Calculated properties

## TiH(NH2)Cl(ads) on TiN(100) with N/Ti termination
rev-vdW-DF2 results
r(Ti–H) within the adsorbate: 1.80 Å
r(Ti–N) within the adsorbate: 2.02 Å
longest N–H bond in the adsorbed species: 1.03 Å